Within WC, NaLaHfO4 (P4/nmm) (remark: doubtful: it includes the strain energy of another functional's geometry) is found to have a ΔE_f of -3.1 eV per atom.

Within rev-vdW-DF2, LaInS2 (P63/mmc) (remark: doubtful: it includes the strain energy of another functional's geometry) is found to have a ΔE_f of -1.6 eV per atom.

Within r2SCAN meta-GGA, CdHgO2 (P63/mmc) is found to have a ΔE_f of -0.9 eV per atom.

Within HSE06 hybrid DFT, MnFeSi8 (Cmmm) (remark: doubtful) is found to have a ΔE_f of 0.1 eV per atom.

Within PET-OMAD-S (machine-learned potential), Cd4BeSeTe4 (I-4m2) is found to have a ΔE_f of -0.4 eV per atom.

Within r2SCAN meta-GGA, WSi2C3 (P3m1) is found to have a ΔE_f of 0.1 eV per atom.

Within GGA-PBEsol, YTiCu (P4/nmm) is found to have a ΔE_f of -0.1 eV per atom.

Ba2H3Br (P-3m1) was studied in GGA-PBEsol, where its ΔE_f equals -1.1 eV per atom.

Within r2SCAN meta-GGA, Sc6P3TeSe2 (C2/m) is found to have a ΔE_f of -1.8 eV per atom.

Within HSE06 hybrid DFT, BaAlGaO4 (Cc) is found to have a ΔE_f of -2.7 eV per atom.

Within DFT-LDA, BiGaAlAs3 (C2221) is found to have a ΔE_f of -0.1 eV per atom.

Y4Ga2O (I4/mmm) was studied in HSE06 hybrid DFT, where its ΔE_f equals -1.3 eV per atom.

Within MS-PBEl, SrAs2Se4 (P1) is found to have a ΔE_f of -0.6 eV per atom.

Within mBEEF, BaSrCdTeO6 (Cm) is found to have a ΔE_f of -2.2 eV per atom.

LiScTe2 (R-3m) was studied in r2SCAN meta-GGA, where its ΔE_f equals -1.4 eV per atom.

Within GGA-PBEsol, SnSi3S8 (P-4) is found to have a ΔE_f of -0.6 eV per atom.

Within PET-MAD-S 1.6 (machine-learned potential), NbW2MoB4 (Amm2) is found to have a ΔE_f of -0.6 eV per atom.

Al6Ge5 (R-3c) was studied in GGA-PBEsol, where its ΔE_f equals 0.0 eV per atom.

Within GGA-PBEsol, VSn (I4/mmm) is found to have a ΔE_f of -0.1 eV per atom.

Cd5S3Te2 (I-4m2) was studied in GGA-PBEsol, where its ΔE_f equals -0.5 eV per atom.

Within r2SCAN meta-GGA, Na2CaMgAs2 (P-4m2) is found to have a ΔE_f of -0.8 eV per atom.

In3GaPAs3 (R3m) was studied in GGA-PBEsol, where its ΔE_f equals -0.2 eV per atom.

Within r2SCAN meta-GGA, Sn5S2Se3 (Immm) is found to have a ΔE_f of -0.4 eV per atom.

Within LAK, YTl2BiS4 (P2/m) is found to have a ΔE_f of -1.2 eV per atom.